First-principles data

Task: estimate the DFT (r2SCAN) result for the 18 In atoms in amorphous mixed oxide of indium, gallium and zinc in the atomic proportions 1:1:2 (quenched structure 7, no defects) (remark: not checked against measurements; a learned potential made the glass).
Answer: mean initial-state In 1s binding-energy shift (of the 6 bonded to 5 O, relative to the mean of all) 0.16 eV and mean initial-state In 1s binding-energy shift (of the 11 bonded to 6 O, relative to the mean of all) -0.12 eV